[TASK] AuSn in Pnma, no. 62: density of states within about 0.2 eV of the Fermi level = 0.402 states/eV per atom
[PET-MAD-S 1.6 (machine-learned potential)] AlCoGa₄ in I4/mcm, no. 140, neutral Al antisite on the Ga site, pure-element reservoirs, 24-atom supercell: formation energy = -0.16 eV
[DFT (PBEsol)] GaNi₄Zr in F4̄3m, no. 216, neutral vacancy on the Ga sublattice, pure-element reservoirs, 24-atom supercell: formation energy = 2.05 eV
[PET-OMAD-S (machine-learned potential)] Pt₆Rh₂Ru in C2/m, no. 12, neutral vacancy on the Ru sublattice, pure-element reservoirs, 36-atom supercell: formation energy = 0.80 eV